BEEF-vdW on rescaled rev-vdW-DF2 geometries run on substitutional Ge at the Sc site 4.9 Å below the Al/Sc-terminated Al₃Sc(111) surface (remark: the same calculation in rev-vdW-DF2 missed its lab check on pure metals) finished: E_sub (Ge replacing Sc, solid Ge and Sc as references) = 3.02 eV